Computed values

Within ωB97M-V/SMD//B3LYP-D4, the first transition state in the aqueous cleavage of the Ge-Ge bond of GeH(OH)2-GeH3 (a cluster model of germanium) by water (3 further explicit waters, in pure water, direct path with no adduct; at this point: Ge-O forms, Ge-Ge breaks and H transfer) is found to have a Wiberg bond index (WBI) for the Ge-Ge bond to the departing group of 0.17, an IAO net charge q(Ge) of the central atom of 1.45 e, an IAO atomic charge on the departing Ge atom of -0.38 e and a Wiberg bond order of the Ge–O bond being formed of 0.69.

the transition state in the aqueous oxidation of the Ge-Ge bond of GeH2(OH)-GeH3 (a cluster model of germanium) by HO2⁻ (3 further explicit waters, etchant at 1 mol/L, one-step oxidation; at this point: 2 Ge-O bonds form, Ge-Ge breaks, O-O breaks and H transfer) was studied in ωB97M-V/SMD//B3LYP-D4, where its Wiberg bond index (WBI) for the Ge-Ge bond to the departing group equals 0.62, its IAO net charge q(Ge) of the central atom equals 0.88 e, its IAO atomic charge on the departing Ge atom equals 0.14 e and its Wiberg bond order of the Ge–O bond being formed equals 0.57.

the second transition state in the aqueous cleavage of the Ge-Ge bond of Ge(OH)3-GeH3 (a cluster model of germanium) by water (3 further explicit waters, in pure water, associative path; at this point: Ge-Ge breaks) was studied in ωB97M-V/SMD//B3LYP-D4, where its Wiberg bond index (WBI) for the Ge-Ge bond to the departing group equals 0.09, its IAO net charge q(Ge) of the central atom equals 1.76 e and its IAO atomic charge on the departing Ge atom equals -0.40 e.

Within ωB97M-V/SMD//B3LYP-D4, the second transition state in the aqueous cleavage of the Ge-Ge bond of GeF3-GeH3 (a cluster model of germanium) by F⁻ (3 further explicit waters, etchant at 1 mol/L, associative path; at this point: Ge-O forms) is found to have a Wiberg bond index (WBI) for the Ge-Ge bond to the departing group of 0.90, an IAO net charge q(Ge) of the central atom of 1.48 e, an IAO atomic charge on the departing Ge atom of 0.26 e and a Wiberg bond order of the Ge–O bond being formed of 0.13.

the transition state in the aqueous cleavage of the Ge-Ge bond of GeH2(GeH3)-GeH3 (a cluster model of germanium) by HCl (3 further explicit waters, etchant at 1 mol/L, its parts already together, direct path with no adduct; at this point: Ge-Cl forms, Ge-Ge breaks and 2 H transfers) was studied in ωB97M-V/SMD//B3LYP-D4, where its Wiberg bond index (WBI) for the Ge-Ge bond to the departing group equals 0.09, its IAO net charge q(Ge) of the central atom equals 0.46 e, its IAO atomic charge on the departing Ge atom equals -0.22 e and its Wiberg bond order of the Ge–Cl bond being formed equals 0.73.

Within ωB97M-V/SMD//B3LYP-D4, the first transition state in the aqueous cleavage of the Ge-Ge bond of Ge(GeH3)(OH)2-GeH3 (a cluster model of germanium) by HCl (3 further explicit waters, etchant at 1 mol/L, its parts already together, direct path with no adduct; at this point: Ge-Cl forms and Ge-Ge breaks) is found to have a Wiberg bond index (WBI) for the Ge-Ge bond to the departing group of 0.13, an IAO net charge q(Ge) of the central atom of 1.12 e, an IAO atomic charge on the departing Ge atom of -0.36 e and a Wiberg bond order of the Ge–Cl bond being formed of 0.81.

Within ωB97M-V/SMD//B3LYP-D4, the second transition state in the aqueous cleavage of the Ge-Ge bond of Ge(GeH3)2F-GeH3 (a cluster model of germanium) by HF2⁻ (3 further explicit waters, etchant at 1 mol/L, associative path; at this point: Ge-F forms, Ge-Ge breaks and H transfer) is found to have a Wiberg bond index (WBI) for the Ge-Ge bond to the departing group of 0.09, an IAO net charge q(Ge) of the central atom of 0.96 e, an IAO atomic charge on the departing Ge atom of -0.38 e and a Wiberg bond order of the Ge–F bond being formed of 0.05.

the first intermediate in the aqueous cleavage of the Ge-Ge bond of GeH2(GeH3)-GeH3 (a cluster model of germanium) by HF2⁻ with NH4⁺ (3 further explicit waters, etchant at 1 mol/L, its parts already together, direct path with no adduct; at this point: with the bond broken and a new group on the center) was studied in ωB97M-V/SMD//B3LYP-D4, where its Wiberg bond index (WBI) for the Ge-Ge bond to the departing group equals 0.08, its IAO net charge q(Ge) of the central atom equals 0.66 e, its IAO atomic charge on the departing Ge atom equals -0.31 e and its Wiberg bond index of the newly formed Ge–F bond equals 0.47.